Calculated properties

r2SCAN predicts that a free-standing wire, 0.43 nm across and running along [001], of titanium disilicide (TiSi₂) (#70) (with a the shortest axis and c the longest, 9 atoms per repeat, as Ti3Si6) has a bond deficit of the ideal cut normalised to the bulk bond count (r_cut = 3.06 Å) of 60 % and a ratio of undercoordinated to total atoms N_uc/N_tot for the ideal bulk truncation of 100 %. r2SCAN gives a free-standing wire, 0.92 nm across and running along [100], of Ru₂Al₃ (#139) (15 atoms per repeat, as Al9Ru6) a bond deficit of the ideal cut normalised to the bulk bond count (r_cut = 3.18 Å) of 28 % and a ratio of undercoordinated to total atoms N_uc/N_tot for the ideal bulk truncation of 80 %.